DFT results

hexagonal Pt2BiSb [#187], neutral Bi(Sb), supercell size: 32 atoms | PBEsol | density of states within about 0.4 eV of the Fermi energy 0.485 states/eV per atom